First-principles data

Formula, Space group, Case, Method, Remark, Result
interstitial H in amorphous InGaZnO4 (cooled at 3 K/ps), -, mean over sites, HISS, a learned potential made the glass; not checked against measurements, "lowest single-hop barrier (charge +1, the proton moves to another O) 0.72 eV"
OH-terminated amorphous Al₂O₃ (7.2 OH nm⁻²), -, "Ti atom (bonded to 4 F, and to 3 O of the surface) of intact adsorbed TiF4, adsorbed at a surface density of 0.90 × 10¹⁴ per cm²", PBEsol ΔSCF on r2SCAN+rVV10 geometries, "its lab check passed, but had no case like this; one small patch, and a learned potential made the glass; the surface is metastable, as it has a lower form; partly dissociated, with a bond stretched by over 18%; its calibration, in a metal, may not carry over; a bond of the surface opens; less sure, as electrons probably drifted into a level that the hole pulls down; less sure for a transition metal in a compound", "core-level Ti 2p3/2 binding energy (from the vacuum level of the adsorbate-free surface, calibrated to one measured line) 463.60 eV"
amorphous HfO₂ surface with an OH density of 6.7 nm⁻², -, "inhibitor layer of 1,2-ethanedithiol (bound by ethanedithiol + OH* → C2H5S2* + H2O), simulation cell cross-section 1.19 nm²", optB88-vdW//r2SCAN+rVV10, r2SCAN+rVV10 missed its lab check on layers' densities and losses; one patch of a glass that a learned potential made, reaction energy per added molecule (from 0 to 0.8 per nm²) -0.26 eV; reaction energy per added molecule (from 0.8 to 1.7 per nm²) -0.21 eV; reaction energy per added molecule (from 1.7 to 2.5 per nm²) -0.49 eV
bare RuAl (110) substrate, -, "surface Ru atom (bonded to H, 6 Al and 4 Ru; level with the adsorbate-free surface's top heavy atom; one of 2 alike) beside reacted HBr (split into Br (on Al and Ru) and H (on Ru)), adsorbed at a surface density of 1.00 × 10¹⁴ per cm²", PBEsol ΔSCF on r2SCAN+rVV10 geometries, "its lab check passed, but had no case like this; its calibration, in a metal, may not carry over; other products may be lower", "core-level Ru 3d5/2 binding energy (from the Fermi level, calibrated to one measured line) 278.63 eV"
zinc-blende SiGe, F-43m, "C on Si's site next to a vacancy of Si, an ordered alloy, charge -1, spin 1/2, about Cs symmetry", HSE, the ground state is unsure; may be spin-contaminated, net spin on all the C atoms -0.04 electrons; net spin on all the Ge atoms 0.68 electrons; net spin on all the Si atoms 0.36 electrons
the gas-phase dissociative electron attachment e⁻ + GeMe2(OH)2 → GeMe(OH)2⁻ + CH3, -, -, B2GP-PLYP-D3(BJ)//ωB97X-D3(BJ), not checked against measurements, thermochemical threshold energy at 0 K 1.58 eV
interstitial F in amorphous In-Ga oxide (In:Ga = 2:1), -, "Fermi level at the conduction band minimum, against ½F2", r²SCAN, a learned potential made the glass; not checked against measurements, standard deviation over sites of the formation energy (charge -1) 0.25 eV
aqueous-phase displacement of H₂O from the [VO(H₂O)₅]²⁺ ion by Cl⁻ to form [VOCl(H₂O)₄]⁺, -, -, PBE0-D3(BJ)/SMD//B3LYP-D4 with no outer waters, the same calculation in ωB97M-V/SMD missed its lab check; the method's mean absolute error on like measurements is 8.8 log units, log10 of the binding constant at 25 °C 10.7
pristine Cu(111), -, "reaction [C6H6N]* + HfCpCl3 → Cl* + [C6H6N]Hf(C5H5)Cl2 (HfCpCl3 = trichloro(cyclopentadienyl)hafnium) at a full inhibitor layer of aniline (bound by aniline → C6H6N* + ½ H2; 5.4 per nm²), lateral cell area 1.48 nm², under 10 Pa of gas", transition-state theory on rev-vdW-DF2//r2SCAN+rVV10, "not checked against measurements; a surface atom is drawn up, over an unknown barrier; an inhibitor lifts off the surface, over an unknown barrier; from a constrained structure, not a true saddle; includes a rearrangement of the surface; the top may be a constrained point on the way into the layer; the true top may be higher; with estimated vibrations", Arrhenius activation energy of the reaction from the adsorbed state (250 °C) 1.47 eV; log10 of the rate constant of the reaction from the adsorbed state in s⁻¹ (250 °C) -1.5; log10 of the reaction probability per collision (250 °C) -16.3
α-AuTi, -, crystal structure from r2SCAN, r2SCAN + spin-orbit coupling, -, mean Fermi velocity 4.61 ×10⁵ m/s
gaseous AlEt3, -, name: triethylaluminium, ωB97X-D3(BJ), -, Hirshfeld charge on the Al atom 0.57 e; Hirshfeld charge on each ethyl ligand -0.19 e
initially clean (100) surface of NiO after 0.7 O per nm² have each been replaced by 2 Cl, -, 1.38 nm^2 surface supercell, r2SCAN+rVV10, -, highest occupied level of the slab (relative to vacuum) -5.34 eV; lowest unoccupied level of the slab (relative to vacuum) -3.87 eV